First-principles data

At the r2SCAN level, an O atom (bonded to 3 Ga; 3.35 Å from the defect) at an O vacancy (charge +2; the missing O was bonded to 4 In; nearest metals In at 2.1 Å, In at 2.2 Å, In at 2.2 Å, In at 2.2 Å and Ga at 3.4 Å) in indium gallium oxide (amorphous, 1 In per 1 Ga) (remark: such values missed their lab check; a learned potential made the glass) shows an oxygen-17 quadrupolar coupling C_Q of 5.33 MHz and an EFG asymmetry parameter η of 0.27.